Calculated properties

Q: What does ωB97X-D3(BJ) give for the reactant complex (RC) of the protolysis Ti(OH)2F2(g) + H2O(g) → Ti(OH)3F(g) + HF(g) (singlet)?
A: The relative entropy at 298 K and 1 bar (vs. separated reactants) is -158.9 J/(mol K) and the sum of Hirshfeld atomic charges Σq over the fragment from reactant 1 is -0.18 e.

Task: estimate the RPBE result for Si-site Cl at the commensurate MoSi2(110)/TaN(0001) heterointerface, with tetragonal MoSi2 and N-terminated TaN of WC type (one solute atom per 0.71 nm², matched at 4:9 surface cells, rotated by 0.1°, TaN strained by 2.8% and 2.5%) (remark: not checked against measurements; an idealized interface, with no sites tried inside the TaN).
Answer: min E_seg vs. substitutional solute in bulk MoSi2 (E_seg < 0: segregation favored) -2.57 eV

Q: What does PBEsol give for the band of the antisymmetric C-H stretch of CH3 bonded to In (4 modes per cell) at the reacting site after the step InMe3 → InMe2* + Me* on bare ruthenium (0001) substrate (1.0 nm² cell) (remark: not checked against measurements; the product may have lower forms)?
A: The IR band intensity per simulation cell (electric field along the surface normal) is 4.0 km/mol.

Q: What does PBEsol on HSE06 geometries give for N on As's site next to interstitial H in zinc-blende GaAs (F-43m) (charge 0, spin 1/2, about C3v symmetry, nucleus: As with 4 Ga at 2.45 Å, 6.08 Å from the atom with the most spin, mean of 3 alike) (remark: the isotropic part lacks core polarization; in a test radical the isotropic part was over 25% off the all-electron value)?
A: The ⁷⁵As isotropic hfcc is 62.5 MHz and the ⁷⁵As dipolar hyperfine coupling A_dip (A∥ = A_iso + 2A_dip) is 6.13 MHz.